With r²SCAN, we obtain for AcHSnZn in P3m1 a V_zz(Sn) of -6.86 ×10²¹ V/m², an EFG asymmetry parameter η at the Sn site of 0.00, a V_zz(H) of 0.137 ×10²¹ V/m², an EFG asymmetry parameter η at the H site of 0.00, a magnitude of C_Q(H) of 0.0095 MHz and a highest H NQR frequency of 0.0071 MHz. With r²SCAN, we obtain for Ga₂In₂Sr in I4/mmm (remark: metallic, and in good metals electrons carry most of the heat) a B/G ratio of 2.03, a P-wave velocity V_P of 3.65 km/s, a transverse acoustic velocity of 1.99 km/s, a mean sound speed of 2.22 km/s, a Debye temperature T_D of 227 K and a minimum lattice thermal conductivity κ_min of 0.50 W/mK. Calculations on Ag₂Au₆Pd in C2/m with r²SCAN yield a mean atoms-in-molecules (AIM) charge on Pd of 0.03 e, a mean atoms-in-molecules (AIM) charge on Ag of 0.26 e and a mean atoms-in-molecules (AIM) charge on Au of -0.09 e. With r²SCAN, we obtain for Ca₂Ge₂Zn in C2/m an average imaginary part of the interband relative permittivity (800–2500 nm) of 13. With r²SCAN, we obtain for Sb₂TiZr₆ in P-62m a number of interstitial electrons per formula unit of 0.04. Calculations on Ga₃Mg₂Pd₂ in C2/m with r²SCAN yield a V_zz(Mg) of -1.42 ×10²¹ V/m², an EFG asymmetry parameter η at the Mg site of 0.50, a magnitude of C_Q(Mg) of 6.82 MHz, a highest Mg NQR frequency of 1.96 MHz, a V_zz(Pd) of -6.15 ×10²¹ V/m² and an EFG asymmetry parameter η at the Pd site of 0.93. With r2SCAN+rVV10 shifted to the HSE06 gap, we obtain for AsBa₂PZn in Pmmn a n_a(589 nm) of 3.50, an index of refraction for b-polarized light (589 nm) of 3.78 and a c-axis refractive index at 589 nm of 3.43. Calculations on MgAg3Ga7 in P3m1 with r²SCAN (remark: elastically unstable) yield a density of 6.97 g/cc. With r2SCAN+SOC, we obtain for Ba₂ClF₂I in P4mm a r²SCAN energy gap with spin-orbit interaction of 4.70 eV. Calculations on H₃LiRh in Pm-3m with r²SCAN yield an interband contribution to ε_2 at 0.5 eV of 3.5, an interband contribution to ε_2 at 0.75 eV of 3.8, an interband contribution to ε_2 at 1 eV of 4.3, an interband contribution to ε_2 at 1.25 eV of 4.3, an interband contribution to ε_2 at 1.5 eV of 4.0 and an interband contribution to ε_2 at 2 eV of 4.3. With r2SCAN+rVV10, we obtain for β-K2Te2 in P63/mmc an elastic stiffness C11 of 26.8 GPa, an elastic stiffness C12 of 16.8 GPa, an elastic stiffness C13 of 7.7 GPa, an elastic stiffness C33 of 20.8 GPa and an elastic stiffness C44 of 9.8 GPa. With r²SCAN, we obtain for Bi₃In₃Zr₁₀ in P-62m a number of electrons in occupied 6s states per Bi atom of 1.5, an occupied Bi 6s band centre relative to E_F of -11.95 eV, a number of electrons in occupied 6p states per Bi atom of 3.5 and an occupied Bi 6p band centre relative to E_F of -3.65 eV. With r²SCAN, we obtain for O₆P₂Sb in Cmcm a number of electrons in occupied 2p states per O atom of 4.7 and an occupied O 2p band centre relative to E_F of -5.70 eV. With HSE06, we obtain for AuO₆P₂ in C2/c a computed E_g^dir of 2.73 eV and a bandgap calculated with spin–orbit coupling (SOC) of 2.55 eV. With r²SCAN, we obtain for MgScY₂ in P4/mmm an interband contribution to ε_2 at 0.5 eV of 82, an interband contribution to ε_2 at 0.75 eV of 42, an interband contribution to ε_2 at 1 eV of 31, an interband contribution to ε_2 at 1.25 eV of 21, an interband contribution to ε_2 at 1.5 eV of 15 and an interband contribution to ε_2 at 2 eV of 14. With r2SCAN+rVV10, we obtain for RhSr₄ in Cmmm a mean atoms-in-molecules (AIM) charge on Sr of 0.66 e and a mean atoms-in-molecules (AIM) charge on Rh of -2.65 e. Calculations on AgGe₄La₂Zn₃ in P-4m2 with r²SCAN yield an interband contribution to ε_2 at 3 eV of 17 and an interband contribution to ε_2 at 5 eV of 7.5. With r²SCAN, we obtain for As₂CoMg₂Ru in Ibam a nearest-neighbour Co–As distance of 2.41 Å, a nearest-neighbour Ru–As distance of 2.49 Å and a nearest-neighbour Mg–As distance of 2.71 Å. With r2SCAN+SOC, we obtain for Cl₆MgSr₂ in P2₁/c an energy separation of the spin-split valence bands of 0.00 meV, a valence-band linear Rashba/Dresselhaus spin-splitting coefficient of 0.00 eV Å, a conduction-band spin splitting of 0.00 meV and a conduction-band spin-splitting constant α of 0.00 eV Å. Calculations on Au₂BiNa₄P in Amm2 with r²SCAN yield a Bader volume averaged over Na sites of 10.5 Å3, a Bader volume averaged over Au sites of 32.8 Å3, a Bader volume averaged over Bi sites of 49.2 Å3 and a Bader volume averaged over P sites of 36.4 Å3. Calculations on Mo₃V₅ in Cmmm with r²SCAN yield a modulus of rigidity of 58.6 GPa, an E-modulus of 161 GPa, a Poisson's coefficient ν of 0.38, a density of 7.99 g/cc, a bulk modulus −V(∂P/∂V) of 222 GPa and a universal anisotropy index A^U of 1.8. With r2SCAN+rVV10, we obtain for C₁₄H₈MnN₈ in C2/c a conduction-band density-of-states effective mass of 7.5 mₑ, a CB effective density of states at 300 K of 5.2e+20 per cm³, an energy of the next same-spin conduction band above the lowest conduction band of 0.07 eV, a valence band DOS mass of 20 mₑ, an effective density of states for holes at T = 300 K of 2.2e+21 per cm³ and an energy separation to the next valence band of the same spin of 0.20 eV. Calculations on AlCuEr in P-62m with r²SCAN yield a Re(ε) at 633 nm of -1.4 and an ε_2 at 633 nm of 18. Calculations on BaBr2F8 in I-4 with HSE06 yield a computed VBM–CBM gap of 5.2 eV.